We ran r²SCAN on a C_O center in ferroelectric orthorhombic hafnium oxide (charge +2, at a 4-fold site of O, C1 symmetry, local vibrational mode: the 2nd highest of 2, an asymmetric O-C-Hf stretch) (remark: its lab check passed, but had no case like this; may lie within the host's longitudinal optical band) and found that its isotope shift of the harmonic wavenumber (¹³C in place of ¹²C at the defect's C) is -22.7 cm-1 and its isotope shift of the harmonic wavenumber (¹⁸O in place of ¹⁶O at an O 1.51 Å from the defect's C) is -6.9 cm-1.
When Mg on Si's site in 4H-SiC in P63mc (4H polytype, charge -1, nearly C3v symmetry, local vibrational mode: the 2nd highest of 4, mostly of atoms other than the defect's Mg, in a phonon gap) is calculated with r²SCAN (remark: its lab check passed, but had no case like this), the isotope shift of the harmonic wavenumber (²⁶Mg in place of ²⁴Mg at the defect's Mg) is -1.9 cm-1 and the isotope shift of the harmonic wavenumber (¹³C in place of ¹²C at a C 2.07 Å from the defect's Mg) is -15.4 cm-1.
When the C_O-Ga_In complex in c-indium oxide (charge +2, C1 symmetry, local vibrational mode: the 2nd highest of 3 found about its light atoms) is calculated with r²SCAN (remark: its lab check passed, but had no case like this), the isotope shift of the harmonic wavenumber (¹³C in place of ¹²C at the defect's C) is -32.4 cm-1.
When the Li_Ga-Mn_Ga complex in gallium nitride (charge -2, Cs symmetry, local vibrational mode: the 5th highest of 8, mainly a stretch of N-Li, in a phonon gap) is calculated with r²SCAN (remark: its lab check passed, but had no case like this), the isotope shift of the harmonic wavenumber (⁶Li in place of ⁷Li at the defect's Li) is 21.1 cm-1 and the isotope shift of the harmonic wavenumber (¹⁵N in place of ¹⁴N at an N 2.13 Å from the defect's Li) is -4.6 cm-1.